Calculated properties

With GGA-PBE, we obtain for VWO4 (I-4m2) (initially of Imm2 symmetry) a magnetic moment of 0.43 μB/atom.
Calculations on YVSe4 (P-6m2) (on the lattice of BiVSe4) with optB88-vdW yield a magnetic moment of 0.16 μB/atom.
With HSE, we obtain for MnRbSb (P4/nmm) (keeping the CsMnSb lattice) a magnetic moment of 0.00 μB/atom.
With PBE+U, we obtain for V6Na2O13 (C2/m) a magnetic moment of 0.29 μB/atom.
With r²SCAN, we obtain for VTiBa2S6 (P-3m1) (+1% isotropic strain within the (0001) plane) a magnetic moment of 0.06 μB/atom.
Calculations on CoCl2 (C2/m) (keeping the MnCl2 lattice) with DFT-LDA yield a magnetic moment of 0.00 μB/atom.
With GGA-PBEsol, we obtain for Pd9FeMn2 (P4/mmm) (keeping the Mn2FeNi9 lattice) a magnetic moment of 0.98 μB/atom.
Calculations on V2CaF10 (C2) with r²SCAN yield a magnetic moment of 0.00 μB/atom.
Calculations on VNb4Se8 (P6_3/mmc) (at a pressure of 2 GPa) with GGA-PBEsol yield a magnetic moment of 0.12 μB/atom.
Calculations on MnF2 (P42/mnm) (on the lattice of NiF2) with PBE+U yield a magnetic moment of 0.00 μB/atom.
With DFT-LDA, we obtain for NiPd (R-3m) a magnetic moment of 0.47 μB/atom.
With GGA-PBE, we obtain for LaYCr2O6 (R3) a magnetic moment of 0.00 μB/atom.